ZnIn2SnSb4 [I-42m]
functional: PBEsol+D3(BJ)
formation energy from the elements: 0.0 eV per atom

InAsSb2Se2Te4 [Pm]
functional: HSE06+D3(BJ)
remark: doubtful: it includes the strain energy of another functional's geometry
formation energy from the elements: -0.2 eV per atom

Rb2TlPO4 [Imm2]
functional: MACE-MPA-0 (machine-learned potential)
formation energy from the elements: -2.1 eV per atom

SrMgC4 [Cmmm]
functional: SCAN
formation energy from the elements: 0.1 eV per atom

SnGeSi2O8 [Cmmm]
functional: DFT (LDA)
formation energy from the elements: -2.5 eV per atom

H2GaCl5 [P1]
functional: r2SCAN+D3(BJ)
formation energy from the elements: -1.0 eV per atom

MgY4Ga3 [P4/mmm]
functional: hybrid DFT (HSE06)
remark: doubtful: it includes the strain energy of another functional's geometry
formation energy from the elements: -0.5 eV per atom

Sc2H2IBr3 [P3m1]
functional: PET-MAD-S 1.6+D3(BJ) (machine-learned potential)
formation energy from the elements: -1.6 eV per atom

Ca2PdCuAl4 [Amm2]
functional: r2SCAN+SOC
formation energy from the elements: -0.5 eV per atom

Cd3Pt4Hg [I4/mmm]
functional: DFT (r2SCAN)
formation energy from the elements: -0.3 eV per atom

KC [Immm]
functional: DFT (PBEsol)
formation energy from the elements: 0.3 eV per atom

LaLuS2F2 [C2/m]
functional: PET-MAD-S 1.6 (machine-learned potential)
formation energy from the elements: -3.3 eV per atom

SnTi3C2Ge2 [Pmm2]
functional: optB88-vdW
remark: doubtful: it includes the strain energy of another functional's geometry
formation energy from the elements: 0.1 eV per atom

Hf2ZrTa3Cr6 [Cmmm]
functional: PET-OMat-S (machine-learned potential)
formation energy from the elements: 0.1 eV per atom

In4N2PAs [R3m]
functional: DFT (PBEsol)
formation energy from the elements: 0.1 eV per atom

D019 MoRh3 [P63/mmc]
functional: hybrid DFT (HSE06)
formation energy from the elements: -0.3 eV per atom

GePtO4 [P2/m]
functional: AM05
formation energy from the elements: -1.1 eV per atom

InB3SbAs3 [Pm]
functional: hybrid DFT (HSE06)
formation energy from the elements: 0.2 eV per atom

HfZr2PtS8 [C2/m]
functional: hybrid DFT (HSE06)
formation energy from the elements: -1.3 eV per atom

MgPdTe [F-43m]
functional: r2SCAN-L
formation energy from the elements: -0.7 eV per atom

ZrAgAl [I4mm]
functional: DFT (r2SCAN)
formation energy from the elements: -0.3 eV per atom

NaCu3Se2 [P-3m1]
functional: DFT (r2SCAN)
formation energy from the elements: -0.4 eV per atom

Zr6MoSn [Pm-3]
functional: MS1
formation energy from the elements: -0.1 eV per atom

Pb2GeSn [Pmm2]
functional: PET-OMAD-S (machine-learned potential)
formation energy from the elements: 0.2 eV per atom